| Formula | Symmetry | Case | Theory | Remark | Result |
|---|---|---|---|---|---|
| wurtzite GaN with 16.7% Lu on the cation sublattice | - | (0001) film at +2% biaxial strain, one quasi-random Ga40Lu8N48 cell, single domain | DFT (LDA) | the same calculation in r2SCAN+rVV10 missed its lab check | clamped-film piezoelectric coefficient d33,f along the film normal 6.76 pm/V |
| a 4-atom Mo cluster on hydroxylated monoclinic HfO2(-111), with 2.3 terminal OH and 2.3 bridging OH per nm² | - | - | r²SCAN+rVV10 | this method missed its lab check; reactions weren't searched for, so a lower one may exist | energy of a surface-bond-breaking form relative to the ground-state intact form -1.37 eV |
| dissociative ionization of gaseous MoH2F by electron impact to give rearranged MoH2⁺, neutral F and 2 outgoing electrons | - | - | r²SCAN-D4//ωB97X-D3(BJ) | not checked against measurements | thermochemical threshold Eth(0 K) 12.57 eV |
| rock-salt MgO supercell with 4 of its 16 Mg atoms replaced by Ba | - | one quasi-random cell, stress-free, space group P1, pseudocubic axes a ≤ b ≤ c | PBEsol on r²SCAN+rVV10 geometries | not checked against measurements; the rock-salt cell is probably only metastable; the rock-salt cell is partly reconstructed | mean Z*aa(O) -2.15 e; average Born effective charge of O along the b axis -2.18 e; site-averaged BEC of O along c -2.11 e |
| PtSi | Pnma | isolated 0.6 nm thick (001) slab, 8 atomic layers, both faces Si-terminated and cut 0.66 Å above the next Pt layer, 300 K, current along [100] | DFT (r2SCAN) | not checked against measurements | G_ball/W 3.59 G₀/nm; conductance per unit cross-section in the ballistic limit 0.467 ×10¹⁵ S/m²; (G_bal/A)/(G_bal/A)_bulk 1.02; σ/σ_bulk (same constant τ) 0.522 |
| N2O on hydroxylated bixbyite Y2O3(111) with 3.1 bridging OH per nm² | - | coverage 0.52 per nm², intact | r²SCAN+rVV10 | not checked against measurements | adsorption energy E_ads (negative = exothermic) -0.39 eV |
| monoclinic ZrO2(010) between TiN(001) electrodes with 5.5 more O per nm² | - | N atom (bonded to 6 Ti at 2.10 to 2.20 Å; 2.9 Å from the defect's centre; 4.3 Å into the electrode from the electrode's outer plane) at O on N's site (4.3 Å into the electrode from the electrode's outer plane) in a stack | r²SCAN ΔSCF | atoms' shifts narrowly missed their lab check; one small model of the interface | nitrogen 1s photoelectron binding energy Eb below the Fermi level, calibrated to one experimental reference line 397.13 eV; N 1s core-level shift relative to the mean binding energy inside the defect-free electrode -0.05 eV |
| parallel bilayer of SnS2 on GaS midway between AbbA BcA and AbbA CaB stacking | - | sites lettered from the bottom, anions in capitals, strained to a common lattice | optB86b-vdW | not checked against measurements; sensitive to the choice of valence shells | ΔE_stack (reference: AbbA BcA) 15.69 meV per unit cell; van der Waals gap (distance between facing atomic planes) 3.181 angstrom |
| amorphous Si40C44H60 (SiC:H, [H] = 42 at.%) | - | reaction Si-CH3 + H2O → Si-OH + CH4 of one molecule with one Si-CH3 bond, at one 1.88 Å bond picked as typical, with the attacked Si bonded to 1 H and 3 C, and the leaving C to 3 H and 1 Si at angles of 109°, 111° and 115° to the bond | rev-vdW-DF2 on r²SCAN+rVV10 geometries | not checked against measurements; the glass is a bond-switching model | relative energy ΔE of the reactant complex (free gas + empty glass = 0) 0.14 eV |
| 4-cation-layer unsupported (101) slab of anatase TiO2 (space group I41/amd) | - | 2×1 cell, with 2 HF taken up on each face per 39 Å² cell | one-shot HSE06 on r²SCAN+rVV10 orbitals and geometries | not checked against measurements; sensitive to the arrangement of H; one-shot gaps come out too wide in this compound; the k-mesh can miss a band edge | E_vac − E_CBM averaged over both faces 4.23 eV; calculated E_gap (counting any surface states) 4.37 eV |
| H/Si(100)-(2×1) at one H per dimer atom | - | reaction [C4H10O3P]* + Ru(tmm)(CO)3 → [C4H10O3P]Ru(tmm)(CO)2* + CO (Ru(tmm)(CO)3 = tricarbonyl(trimethylenemethane)ruthenium) at a full inhibitor layer of butylphosphonic acid (bound by BuPO3H2 + H* → PC4H10O3* + H2; 5.1 per nm²), 1.18 nm² cell, gas at 10 Pa | transition-state theory on r²SCAN+rVV10 | not checked against measurements; from a constrained structure, not a true saddle; with estimated vibrations | base-10 logarithm of the Arrhenius A factor for reaction from the adsorbed precursor state in s⁻¹ at 250 °C 14.4; log10(k/s⁻¹) from the adsorbed state at 250 °C -43.1 |
| gas-phase reaction WF5 + SiH4 → WHF4 + SiH3F | - | - | ωB97M(2)//PBE0-D3(BJ) | not checked against measurements | enthalpy of reaction at 298 K -26.2 kJ mol⁻¹ |
| Rh(111) with 1.0×10¹⁴ cm⁻² Br adsorbed on the terrace | - | etch step *RhBr2 + *Br → RhBr3(g) (the Rh is an adatom, and takes Br from the terrace), 0.99 nm² cell | r²SCAN+rVV10 | r2SCAN+rVV10's magnetism here may be an artefact | ZPVE correction to the reaction barrier -0.01 eV |
| RuSi | Pm-3m | Ni_Ru | r²SCAN + defect scattering theory | not checked against measurements | specific residual resistivity (dilute limit) 3.08 μΩ cm per at.% |
| reaction Co(Me-amd)* + H* → Co* + HMe-amd* on Co(0001) | - | HMe-amd: N,N'-dimethylacetamidine, Me-amd: N,N'-dimethylacetamidinate | harmonic transition-state theory on RPBE//rev-vdW-DF2 | the saddle is only one stage's, and another may be higher; DFT didn't follow the whole path | log10 of the site-normalized forward rate constant in s⁻¹ at unit coverages, 200 °C -6.8; log10 of the site-normalized forward rate constant in s⁻¹ at unit coverages, 300 °C -3.3; log10 of the site-normalized forward rate constant in s⁻¹ at unit coverages, 400 °C -0.8; log10 of the reverse reaction rate per site in s⁻¹ at unit coverages and 300 °C 3.0 |
| β-phase Si3N4(0001) with surface group densities of 6.0 nm⁻² (NH2) and 6.0 nm⁻² (NH) | - | reaction N-Ti(NMe2)3* + NH3 → N-Ti(NH2)(NMe2)2* + HNMe2 (co-reactant's ligand exchange; following N-H* + Ti(NMe2)4 → N-Ti(NMe2)3* + HNMe2; the grafted Ti is bonded to one NH of the surface), 1.50 nm² cell | transition-state theory on rev-vdW-DF2//r²SCAN+rVV10 | r2SCAN+rVV10 missed its lab check on barriers | log rate (base 10, s⁻¹ per free site) with the gas at 1 Torr as the initial state, at 100 °C -3.2; log rate (base 10, s⁻¹ per free site) with the gas at 1 Torr as the initial state, at 200 °C -2.0; log rate (base 10, s⁻¹ per free site) with the gas at 1 Torr as the initial state, at 300 °C -1.2; log rate (base 10, s⁻¹ per free site) with the gas at 1 Torr as the initial state, at 400 °C -0.6; log10 of the rate constant in s⁻¹ from the adsorbed state at 100 °C 4.4; log10 of the rate constant in s⁻¹ from the adsorbed state at 200 °C 6.3 |